Simulation summary

Calculations on an O atom (bonded to 2 In and 2 Zn at 1.91 to 2.26 Å) in non-crystalline In–Ga–Zn oxide with [In]:[Ga]:[Zn] = 4:2:3 (pristine structure from quench run 5) with LAK on r2SCAN geometries (remark: such values missed their lab check; a learned potential made the glass) yield a ¹⁷O C_Q of 1.73 MHz.
With transition-state theory on r2SCAN-D4//PBE0-D3(BJ), we obtain for the gas-phase reaction Ta(NtBu)(NEt2)3 → Ta(NtBu)H(NEt2)2 + EtN=CHMe (remark: not checked against measurements; the saddle lies below the separated products) a log10(k∞/s⁻¹) at 200 °C of -5.9, a log10(k∞/s⁻¹) at 300 °C of -2.6 and a log10(k∞/s⁻¹) at 400 °C of -0.3.
Calculations on the reaction chain-C6* → CCCCC* + C* on Rh(211) (chain-C6: a chain of bare carbon atoms) with r2SCAN+rVV10//rev-vdW-DF2 (remark: not checked against measurements; the slab's lower magnetic state isn't used) yield a ΔE_rxn (species adsorbed separately) of -0.49 eV.
With r2SCAN with HSE06 band edges + a hydrogenic model with r2SCAN's band mass, we obtain for Ag in an interstitial position (Ag_{i}) in wurtzite zinc oxide (remark: a lower state may be missing; less sure for a partly filled d or f shell; the host's gap may be too narrow) a (+/0) charge transition level above the VBM of 2.51 eV and a (+/0) charge transition level below the CBM of 0.03 eV.
With transition-state theory on ωB97M-V//r2SCAN+rVV10, we obtain for tricarbonyl(trimethylenemethane)ruthenium adsorbed on a full inhibitor layer of ethanol (bound by EtOH + OH* → C2H5O* + H2O; 5.9 per nm²), less one molecule per cell, on amorphous HfO2 surface with an OH density of 6.7 nm⁻² (supercell area 1.19 nm², p_gas = 10 Pa) (remark: not checked against measurements; one patch of a glass that a learned potential made; with estimated vibrations) a log10(equilibrium coverage) of the molecularly adsorbed species at 250 °C, as a fraction of sites and with reactions neglected of -7.2.
Calculations on the (0001) face of Ru (ruthenium) (P63/mmc, No. 194) with r2SCAN+rVV10//rev-vdW-DF2 (remark: not checked against measurements) yield a surface energy γ of 3.24 J/m².
Calculations on an inhibitor layer of (tert-butyl)(dimethylamino)dimethylsilane (bound by SiMe2(tBu)(NMe2) + H* → SiC6H15* + C2H7N) on amorphous SiO2 surface with an OH density of 4.1 nm⁻² (supercell area of 1.45 nm²) with ωB97M-V//r2SCAN+rVV10 (remark: r2SCAN+rVV10 missed its lab check on layers' densities and losses; one patch of a glass that a learned potential made; the slab has a lower form) yield a reaction energy per newly adsorbed molecule as the surface density rises from 0 to 0.7 molecules/nm² of -1.20 eV, a reaction energy per newly adsorbed molecule as the surface density rises from 0.7 to 1.4 molecules/nm² of -1.10 eV, a reaction energy per newly adsorbed molecule as the surface density rises from 1.4 to 2.1 molecules/nm² of -0.86 eV and a reaction energy per newly adsorbed molecule as the surface density rises from 2.1 to 2.8 molecules/nm² of -0.36 eV.
Calculations on Bi_4 on single-layer MoS2 (minimum-energy piled-up or vertical arrangement) with r2SCAN+rVV10 yield a d_min(Bi-Bi) in the cluster of 2.98 Å, a closest contact with a surface S atom of 3.73 Å, a cluster charge by Bader (QTAIM) partitioning of 0.22 e, a net Hirshfeld spin moment of the cluster of 0.0 μB and a metal–support adhesion energy of the whole cluster, with the free cluster held in its adsorbed shape (positive if bound) of 0.73 eV.